Calculated properties

Compound	Symmetry	System	Theory	Remark	Result	measured
CoCu	P-6m2, no. 187	-	DFT-PBE	-	electronic density of states near the Fermi level (within about 0.2 eV) 0.979 states/eV per atom; average vF 3.215 10⁵ m/s; spin polarisation in the vicinity of the Fermi level -65.36 %; max. atomic spin moment ms 1.563 μ_B	-
P2-NaCoO2	P6_3/mmc, no. 194	Pb_Na, x_Pb = 12.5%	DFT-PBE	doubtful	net spin magnetization integrated over the cell 0.395 μ_B; max. atomic spin moment ms 0.072 μ_B	-
AgInBr4	P2_1/c, no. 14	-	DFT-r2SCAN	-	volume per atom 29.4 Å³ per atom	-
InGaScAlO6	Cm, no. 8	-	DFT-PBE	-	volume per atom 11.9 Å³ per atom	-
(11-20) GaAlAs2 surface	R3m, no. 160	10.0 Å slab	DFT-HSE06	-	calculated minimum direct band gap 1.916 eV	-
(001) TiGeSi surface	C2/c, no. 15	4.3 Å slab	vdW-DF2	-	electronic density of states near the Fermi level (within about 0.2 eV) 0.761 states/eV per atom	-
(11-20) Nb2BP surface	P6_3/mmc, no. 194	8.4 Å slab	DFT-PBE	-	average nearest-neighbor distance 2.289 angstrom; film thickness (nucleus to nucleus) 6.888 angstrom; shortest interatomic distance d_min 2.180 angstrom	-
(100) InGaAlSb3 surface	Imm2, no. 44	4.4 Å slab	DFT-PBEsol	-	EA 3.94 eV	-
Hf2GaSi	Pmn21	-	PET-OMat-S (machine-learned potential)	-	formation energy -0.68 eV/atom	-
B2 FeRh	Pm-3m	(110) surface, 8.4 Å film	PW91	-	magnetization M 2.11 Bohr magnetons per atom	-
Sc2InN3	P-3m1, no. 164	Vac_Sc^× (site 1 of 2), 36-atom simulation cell	DFT (LDA)	doubtful: the moment doesn't fit the electron count, so bands are partly filled on this k-mesh	net spin magnetization integrated over the cell 1.644 μ_B; max. atomic spin moment ms 0.355 μ_B	-
wurtzite AlN	P63mc	(10-10) surface, 13.5 Å film	HSE06@PBE	-	calculated minimum direct band gap 4.116 eV	bulk AlN (P63mc): band gap 6.3 eV (direct)
L12 MnZn3	Pm-3m	(111) surface, 6.6 Å film	PET-OMat-S (machine-learned potential)	not the ground state	E_surf 1.04 J/m^2	-
MgZnGeO4	Imma, no. 74	Cu_Zn, 1 out of 4	DFT-r2SCAN	-	net spin magnetization integrated over the cell 1 μ_B; max. atomic spin moment ms 0.686 μ_B	-
SnSi2O6	C2, no. 5	-	DFT-r2SCAN	-	calculated E_gap 4.09 eV	-
(010) FeSb2 surface	Pnnm, no. 58	6.5 Å slab	PET-OMat-S (machine-learned potential)	-	E_surf 0.88 J/m^2	-